DFT results

crystal; case; theory; remark; highest occupied level of the slab (before the step, relative to vacuum) [eV]; lowest unoccupied level of the slab (before the step, relative to vacuum) [eV]
slab of Si(111) whose top-layer atoms are each capped with one H; etch step (*Si)3Si• + Cl2(g) → (*Si)3SiCl + Cl(g) (the dangling bond taking Cl from Cl2), 1.15 nm² supercell; r2SCAN+rVV10; its k-points omit Γ, so the gap may be too wide; -5.06; -3.96